| Formula | Case | Theory | Remark | Binding energy Eb of the tungsten 4f7/2 level with respect to the Fermi energy after calibration to one experimental line [eV] | W 4f7/2 binding energy shift relative to the substrate peak [eV] |
|---|---|---|---|---|---|
| clean W(110) surface | surface W atom (bonded to H and 10 W, and to C of the adsorbate; level with the adsorbate-free surface's top heavy atom) beside intact adsorbed acetylacetone (enol), coverage 0.88 per nm² | RPBE ΔSCF on r2SCAN+rVV10 geometries | its lab check passed, but had no case like this | 31.29 | -0.11 |